{"formula": "bare TiN(100)", "case": "Mo(CO)6 adsorbed on a full inhibitor layer of HCOOH (bound by HCOOH → CHO2* + ½ H2; 5.6 per nm²), 1.78 nm² cell", "xc": "transition-state theory on optB88-vdW//r2SCAN+rVV10", "remark": "not checked against measurements; its electronic state is in doubt; with estimated vibrations", "150 °C rate constant for desorption as the intact molecule, as log10(k/s⁻¹)": 12.7}